{"formula": "BaCa2Zn4ON4", "sg": "R-3m, rhombohedral", "xc": "r2SCAN with the gap of HSE06, with independent particles", "optical constant k of the film at 193 nm": 1.11, "real part of the film's complex refractive index at 193 nm": 2.39}
{"formula": "BaIr4Si4", "sg": "I4/m", "xc": "r2SCAN, with independent particles", "optical constant k of the film at 193 nm": 1.77, "real part of the film's complex refractive index at 193 nm": 2.00, "thickness for OD 3 at 193 nm [nm]": 60}
{"formula": "Fe5TiO8", "sg": "R-3m, rhombohedral", "xc": "r2SCAN, with independent particles", "optical constant k of the film at 193 nm": 1.14, "real part of the film's complex refractive index at 193 nm": 1.97}
{"formula": "pyrite FeS2", "xc": "r2SCAN with the gap of HSE06, with independent particles", "optical constant k of the film at 193 nm": 2.12, "real part of the film's complex refractive index at 193 nm": 2.40}
{"formula": "InN", "sg": "Pnma, orthorhombic", "xc": "r2SCAN, with independent particles", "optical constant k of the film at 193 nm": 1.17, "real part of the film's complex refractive index at 193 nm": 1.97}
{"formula": "SnWS2", "sg": "P63/mmc, hexagonal", "xc": "r2SCAN+rVV10, with independent particles", "optical constant k of the film at 193 nm": 2.34, "real part of the film's complex refractive index at 193 nm": 1.89, "thickness for OD 3 at 193 nm [nm]": 45}
{"formula": "Bi2PdGeSb2O12", "sg": "P312, trigonal", "xc": "r2SCAN+rVV10 with the gap of HSE06, with independent particles", "optical constant k of the film at 193 nm": 1.26, "real part of the film's complex refractive index at 193 nm": 2.19}
{"formula": "Hf2ReRh", "sg": "Fm-3m, cubic", "xc": "r2SCAN, with independent particles", "optical constant k of the film at 193 nm": 2.50, "real part of the film's complex refractive index at 193 nm": 2.05, "thickness for OD 3 at 193 nm [nm]": 42}